Computed values

monoclinic HfO2 (space group P21/c), interstitial Ir, net spin 0 μB at charge +3 and 1 μB at charge +2; r²SCAN; offset ΔQ of the potential energy curve minima for charge states +3 and +2: 4.22 amu^½ Å; largest atomic displacement between the +3 and +2 charge states: 0.50 Å
Si-I, Au at a substitutional site complexed with Al at a substitutional site, net spin 1 μB at charge -1 and 0 μB at charge -2; r²SCAN (remark: one charge would lose its carrier to a band); offset ΔQ of the potential energy curve minima for charge states -1 and -2: 2.06 amu^½ Å; largest atomic displacement between the -1 and -2 charge states: 0.10 Å
beta-Si3N4 (space group P63/m, hexagonal), Au-on-Si substitution, net spin 0 μB at charge -1 and 1 μB at charge -2, in a metastable form at charge -2; DD-r²SCAN (remark: the spin is unsure); offset ΔQ of the potential energy curve minima for charge states -1 and -2: 6.86 amu^½ Å; largest atomic displacement between the -1 and -2 charge states: 0.52 Å
4H-SiC (space group P63mc, hexagonal), Au-on-Si substitution, on the hexagonal site of Si, net spin 1 μB at charge -2 and 0 μB at charge -3; DD-r²SCAN; offset ΔQ of the potential energy curve minima for charge states -2 and -3: 0.58 amu^½ Å; largest atomic displacement between the -2 and -3 charge states: 0.05 Å
wurtzite GaN (space group P63mc, hexagonal), N vacancy complexed with an In-on-Ga substitution, net spin 1 μB at charge +2 and 0 μB at charge +1; DD-r²SCAN; offset ΔQ of the potential energy curve minima for charge states +2 and +1: 3.39 amu^½ Å; largest atomic displacement between the +2 and +1 charge states: 0.19 Å